Y₃PtAl₃Ge₂ (P6̄2m) | r²SCAN | energy of formation: -0.98 eV per atom
Mg₈CuAg₂ (C2/m) | r²SCAN | width of hyperbolic range: 0.00 eV | mean interband ε2 from 800 to 2500 nm: 43
AgC2O2 (P21/c) | r2SCAN+rVV10 | field gradient Vzz (Ag): 7.44 ×10²¹ V/m² | field gradient's asymmetry (Ag): 1
Ca5Au10Cd2 (Cmce) | r²SCAN | field gradient Vzz (Cd): 3.87 ×10²¹ V/m² | field gradient's asymmetry (Cd): 0.11
Dy₂Ni₃B₆ (Cmmm) | r²SCAN | electrons per atom (filled shells, Dy 5d): 2.1 | band centre from the Fermi level (filled shells, Dy 5d): -3.79 eV | electrons per atom (filled shells, Ni 3d): 8.7 | band centre from the Fermi level (filled shells, Ni 3d): -2.62 eV | electrons per atom (filled shells, B 2p): 2.6 | band centre from the Fermi level (filled shells, B 2p): -4.23 eV
SrAu₅Al (I4̄m2) | r²SCAN | mean Bader charge (Sr): 1.45 e | mean Bader charge (Au): -0.61 e | mean Bader charge (Al): 1.58 e
Cs2KLiTe2 (Ibam) | r2SCAN+rVV10 | mean Bader charge (Cs): 0.74 e | mean Bader charge (K): 0.74 e | mean Bader charge (Li): 0.89 e | mean Bader charge (Te): -1.55 e
Hf₃CoIn (P2₁/m) | r²SCAN | energy of formation: -0.19 eV per atom
Ge₅Te₄S (Imm2) | r2SCAN+rVV10 | electron density of states mass: 0.98 m_e | effective density of conduction states at 300 K: 2.4e+19 per cm³ | distance to the next conduction band: 0.09 eV | hole mass: 0.15 m_e | hole density of states mass: 0.27 m_e | effective density of valence states at 300 K: 3.6e+18 per cm³
C₄H₂KN₃O (P2₁/c) | r2SCAN+rVV10 | energy above hull: 193 meV/atom | cohesive energy: 5.22 eV/atom | density: 1.68 g/cm³
W₃TeO₁₂ (P1) | r²SCAN | elastic constant (C45): 0.2 GPa | elastic constant (C46): 0.0 GPa | elastic constant (C56): -14.5 GPa
BaMgPdGa (R3m) | r²SCAN | reflectance (450 nm): 26 % | reflectance (550 nm): 60 % | reflectance (633 nm): 62 % | reflectance (650 nm): 62 %